Calculated properties

formula & space group & system & expt. & theory & remark & surface energy [J/m2] \\
\hline
In$_2$AlAs$_2$Sb & #156 & (11-20) face, slab thickness = 6.5 Å & - & r²SCAN & - & 0.54 \\
In$_2$AlAsSb$_2$ & #44 & (010) face, slab thickness = 6.6 Å & - & PBEsol & doubtful: it includes the strain energy of another functional's geometry & 0.51 \\
WC-type niobium(III) nitride & - & (11-20) face, slab thickness = 5.9 Å & - & RPBE & doubtful: it includes the strain energy of another functional's geometry & 2.59 \\
CdZn4SSe4 & Imm2 & (100) surface, 8.0 Å film & - & PET-MAD-S 1.6+D3(BJ) (machine-learned potential) & - & 0.57 \\
β-Ag2Te & P21/c & (010) surface, 6.6 Å film & - & PBEsol & - & 0.31 \\
YSc$_2$N$_3$ & #71 & (010) face, slab thickness = 9.4 Å & - & PET-MAD-S 1.6 (machine-learned potential) & - & 1.23 \\
h-magnesium monoxide & #194 & (11-20) face, slab thickness = 7.0 Å & MgO (Fm-3m): mean surface energy = 1.04 J/m² (powder, smoke particles, heat of solution) & PBE & - & 1.16 \\
beta-LiPb & Pm-3m & (110) surface, 12.4 Å film & - & PBE & - & 0.43 \\
ScAlN$_2$ & #8 & (010) face, slab thickness = 10.2 Å & - & PBEsol & - & 1.74 \\
Ga$_2$Al$_2$P$_3$As & #160 & (11-20) face, slab thickness = 9.8 Å & - & PBE & - & 0.76 \\
tetragonal germanium(IV) oxide & - & (100) face, slab thickness = 8.9 Å & - & PET-MAD-S 1.6 (machine-learned potential) & - & 1.16 \\
hafnium indium carbide MAX phase & - & (10-10) face, slab thickness = 14.4 Å & - & MACE-MPA-0 (machine-learned potential) & - & 2.10 \\